cubic Cr4N (Pm-3m) by PBEsol -> cell volume per atom 10 Å³ per atom
monoclinic ZrHfCu4Se6 (Pm), uniaxial [010] strain of +0.8% by r2SCAN+D3(BJ) -> calculated E_gap 0.6 eV